r2SCAN run on ordered Ge₀.₅Si₂.₅As₂ in C2/m, no. 12 finished: bulk modulus B = 35 GPa
r2SCAN run on Al₂SeO₆ in P321, no. 150 finished: bulk modulus B = 222 GPa
r2SCAN+U run on Ag4Mn3O8 in P41212 finished: bulk modulus B = 127 GPa
r2SCAN+rVV10 run on In₄Se₂S in Pnnm, no. 58 finished: bulk modulus B = 35 GPa
r2SCAN run on NbNF in P4/mmm, no. 123 finished: bulk modulus B = 237 GPa
r2SCAN+rVV10 run on Ge₂As₂Se in Cmc2₁, no. 36 finished: bulk modulus B = 38 GPa
r2SCAN run on germanium diarsenide in P4̄2₁m, no. 113 finished: bulk modulus B = 25 GPa
r2SCAN run on AgAl₂Si₂As₅ in C2, no. 5 finished: bulk modulus B = 76 GPa
r2SCAN run on Sm₃VO₇ in C2/m, no. 12 finished: bulk modulus B = 96 GPa
r2SCAN+rVV10 run on ordered Bi₂Te₁.₅S₁.₅ in R3m, no. 160 finished: bulk modulus B = 33 GPa
r2SCAN run on MgHfZrN3 in Imm2 finished: bulk modulus B = 230 GPa
PBEsol run on TiVC2 in Pmmn finished: bulk modulus B = 298 GPa